First-principles data

## K2Yb7 in P-3m1
r2SCAN+rVV10 results
magnetic moment: 0.1 μB per atom

## ScTi3Ni3Pt9 in C2/m
r2SCAN meta-GGA results
magnetic moment: 0.0 μB per atom